Within PBEsol, ordered HgGeP₁.₅As₀.₅ (C2) is found to have an a-axis lattice constant of 12.44 angstrom, a unit cell dimension b of 5.753 angstrom, a lattice parameter c of 5.786 angstrom, a mass per unit volume of 6.445 g/cm3, an average distance from each atom to its closest neighbor of 2.406 angstrom and a lattice parameter β (conventional cell) of 117.3 °.

Within HSE06, neutral antisite Ga on the Al sublattice in Sr₃Ga₃Al₂ (P2₁/m) (32 atoms per supercell, pure elements as reference) (remark: doubtful: it includes the strain energy of another functional's geometry) is found to have an E_form of -0.28 eV.

Fe-site Mn in NbFeSe₂ (P2₁/c) (1 of 8 replaced) was studied in HSEsol, where its net spin magnetic moment per cell equals 15.47 μ_B and its highest spin moment of any atom equals 3.629 μ_B.

Within r2SCAN, a (0 1 0)-oriented TaNbNi surface (Fddd) (4.2 Å thick layer) is found to have a calculated band gap Eg of 0.00 eV.

Sb substituting for Se (site 1 of 2) in Cd5SSe2Te2 (Cm) (1 in 6) was studied in r2SCAN, where its calculated largest energy gap near the Fermi level equals 0.852 eV and its calculated occupied-unoccupied gap equals 0.000 eV.

Within r²SCAN+SOC, CaCu₃S₃ (R-3) is found to have a density of states within about 0.4 eV of the Fermi energy of 0.636 states/eV per atom.

In-site Pb in ZnInAlTe₄ (I-4) (1 of 8 replaced) was studied in LDA (remark: doubtful: the moment doesn't fit the electron count, so bands are partly filled on this k-mesh), where its net spin magnetic moment per cell equals 0.739 μ_B and its highest spin moment of any atom equals 0.148 μ_B.

Within PBEsol, a (10-10)-oriented Ti₃Mo₃Al₂ surface (R32) (4.1 Å thick layer) is found to have a density of states within about 0.2 eV of the Fermi energy of 1.050 states/eV per atom.